Calculated properties

PdNi4Co3 [P2/m] by r2SCAN (remark: doubtful: it includes the strain energy of another functional's geometry) -> formation energy 0.02 eV/atom
Mo6SnPb [P4/mmm] by r2SCAN+rVV10+SOC -> formation energy 0.44 eV/atom
Mn4PdFe4 [I4/mmm] by SevenNet-l3i5 (machine-learned potential) -> formation energy -0.01 eV/atom
Sn2In3IrScY2 [Amm2] by PBEsol -> formation energy -0.65 eV/atom
Al3BAs3Sb [Amm2] by LAK -> formation energy -0.26 eV/atom
Al2Mn [P4/mmm] by PBEsol -> formation energy -0.18 eV/atom
SrTe3 [P-421m] by WC (remark: doubtful: it includes the strain energy of another functional's geometry) -> formation energy -0.84 eV/atom
Ta2Sn2PtS10 [P-3m1] by GAM (remark: doubtful: it includes the strain energy of another functional's geometry) -> formation energy -0.27 eV/atom
In3PAs2 [P-3m1] by rMS-RPBEl -> formation energy -0.01 eV/atom
MoZrHfN2 [Cm] by r2SCAN -> formation energy -1.43 eV/atom
Rh5Ti [Cmmm] by PBEsol -> formation energy -0.41 eV/atom
Cs2NiBrCl5 [I4mm] by WC (remark: doubtful: it includes the strain energy of another functional's geometry) -> formation energy -1.23 eV/atom
Ru2NbV3 [P4/mmm] by SevenNet-l3i5 (machine-learned potential) -> formation energy -0.22 eV/atom
HgCd5SSe5 [P3m1] by AM05 (remark: doubtful: it includes the strain energy of another functional's geometry) -> formation energy -0.50 eV/atom
LaKAs [Imm2] by LDA (remark: doubtful: it includes the strain energy of another functional's geometry) -> formation energy -0.58 eV/atom
Ga3B3As4P2 [P3m1] by LDA (remark: doubtful: it includes the strain energy of another functional's geometry) -> formation energy -0.06 eV/atom
Ru2Cr [C2/m] by rev-vdW-DF2 (remark: doubtful: it includes the strain energy of another functional's geometry) -> formation energy 0.04 eV/atom
SnCr7 [I4/mmm] by SevenNet-0 (machine-learned potential) (remark: doubtful: it relaxed to a cell whose proportions differ from the given one's by over 8%) -> formation energy 0.11 eV/atom
ordered Si0.25Ge0.75 [P-4m2] by PET-OMat-S (machine-learned potential) -> formation energy 0.02 eV/atom
AuTa2 [Fmmm] by MACE-MPA-0 (machine-learned potential) -> formation energy -0.08 eV/atom
AuMgCa2N [P4/mmm] by r2SCAN+SOC -> formation energy -0.80 eV/atom
ZrSe5 [Cmcm] by rev-vdW-DF2 -> formation energy -0.71 eV/atom
InPd5Sb [P4/mmm] by r2SCAN -> formation energy -0.51 eV/atom
Ni6PtCo [P-6m2] by r2SCAN -> formation energy 0.01 eV/atom